Relaxed structures from a DFT study of the reaction SiH3Cl* → SiH3* + Cl* on Si-terminated CoSi2(111) precovered with 1.8 PF3 per nm²

They can include metastable forms and reference structures, such as a clean host or a free molecule. Learned potentials proposed many of the starting structures, and made any amorphous part.

A slab (Co36F6P2Si72), relaxed in rev-vdW-DF2 with the first 54 atoms held:
116
Lattice="11.3475 0 0 -5.6737 9.8272 0 0 0 30" pbc="T T F"
Si 0 2.184 6
Si 3.783 2.184 6
Si 7.565 2.184 6
Si -1.891 5.46 6
Si 1.891 5.46 6
Si 5.674 5.46 6
Si -3.782 8.735 6
Si 0 8.735 6
Si 3.783 8.735 6
Co 1.891 1.092 6.772
Co 5.674 1.092 6.772
Co 9.456 1.092 6.772
Co 0 4.368 6.772
Co 3.783 4.368 6.772
Co 7.565 4.368 6.772
Co -1.891 7.643 6.772
Co 1.891 7.643 6.772
Co 5.674 7.643 6.772
Si 0 0 7.544
Si 3.783 0 7.544
Si 7.565 0 7.544
Si -1.891 3.276 7.544
Si 1.891 3.276 7.544
Si 5.674 3.276 7.544
Si -3.783 6.552 7.544
Si 0 6.552 7.544
Si 3.783 6.552 7.544
Si 1.891 1.092 9.088
Si 5.674 1.092 9.088
Si 9.456 1.092 9.088
Si 0 4.368 9.088
Si 3.783 4.368 9.088
Si 7.565 4.368 9.088
Si -1.891 7.643 9.088
Si 1.891 7.643 9.088
Si 5.674 7.643 9.088
Co 0 0 9.861
Co 3.783 0 9.861
Co 7.565 0 9.861
Co -1.891 3.276 9.861
Co 1.891 3.276 9.861
Co 5.674 3.276 9.861
Co -3.783 6.552 9.861
Co 0 6.552 9.861
Co 3.783 6.552 9.861
Si 0 2.184 10.633
Si 3.783 2.184 10.633
Si 7.565 2.184 10.633
Si -1.891 5.46 10.633
Si 1.891 5.46 10.633
Si 5.674 5.46 10.633
Si -3.782 8.735 10.633
Si 0 8.735 10.633
Si 3.783 8.735 10.633
Si 3.794 0.015 12.186
Si -1.878 3.293 12.187
Si 1.903 3.27 12.175
Si 5.688 3.268 12.174
Si 0.031 6.534 12.186
Si 3.794 6.544 12.174
Si 7.558 6.534 12.186
Si -5.641 9.809 12.188
Si 1.883 9.807 12.187
Co 0.013 2.177 12.917
Co 7.578 2.176 12.916
Co 3.795 8.728 12.917
Co 3.795 2.208 12.962
Co 1.927 5.439 12.961
Co 5.659 5.437 12.962
Co -1.88 5.486 12.962
Co -3.744 8.713 12.962
Co -0.017 8.712 12.962
Si 1.9 1.089 13.694
Si 5.683 1.089 13.694
Si 9.464 1.087 13.681
Si 0.009 4.363 13.695
Si 7.572 4.362 13.694
Si 1.9 7.638 13.696
Si 5.68 7.638 13.694
Si 3.788 4.364 13.762
Si -1.885 7.64 13.789
Si -0.024 2.17 15.206
Si 7.589 2.17 15.205
Si 3.783 8.763 15.206
Si 3.781 2.243 15.265
Si 1.942 5.431 15.263
Si 5.622 5.431 15.265
Si -1.892 5.482 15.275
Si -3.763 8.724 15.274
Si -0.019 8.726 15.275
Co 1.89 1.093 15.991
Co 5.671 1.094 15.991
Co 9.455 1.093 15.999
Co -0.002 4.369 15.992
Co 7.562 4.369 15.991
Co 1.889 7.644 15.992
Co 5.673 7.644 15.991
Co 3.779 4.37 16.392
Co -1.893 7.645 16.393
Si 3.78 0.108 16.645
Si 0.087 6.501 16.646
Si 7.471 6.5 16.645
Si 7.569 0.007 16.672
Si 11.336 0.007 16.674
Si 1.786 3.219 16.668
Si 5.771 3.22 16.668
Si 9.452 3.269 16.672
Si 3.78 6.671 16.668
P 3.777 4.371 18.46
P -1.899 7.648 18.463
F 3.777 3.004 19.256
F 2.593 5.055 19.257
F 4.961 5.055 19.256
F -1.899 6.279 19.256
F -3.084 8.332 19.255
F -0.715 8.332 19.256
